Formula & Space group & Case & Functional & Remark & ω$_{max}$(Γ) [cm^-1] \\
\hline
Ni2Al & Cmc21 & at 2.5 GPa & HSE06 & without LO-TO splitting & 363 \\
Ga3AlP2Sb2 & Cmm2 & - & PBEsol & without LO-TO splitting & 388 \\
LaPdAl4Ge2 & R-3m & - & r2SCAN & without LO-TO splitting & 299 \\
EuAg$_{3}$Ga & I4mm & - & PET-OMat-S (machine-learned potential) & doubtful: it relaxed to a cell whose proportions differ from the given one's by over 8%; without LO-TO splitting & 192 \\